[DD-RSH-CAM] HfZrO4 (HZO) [Cmmm], Mn_Zr center: Mn–O nearest-neighbour bond length for charge +3 = 1.82 angstrom, distance of the Mn atom from the lattice site, charge +3 = 0.10 angstrom, Mn–O nearest-neighbour bond length for charge +2 = 1.91 angstrom, distance of the Mn atom from the lattice site, charge +2 = 0.00 angstrom, Mn–O nearest-neighbour bond length for charge +1 = 1.85 angstrom, distance of the Mn atom from the lattice site, charge +1 = 0.14 angstrom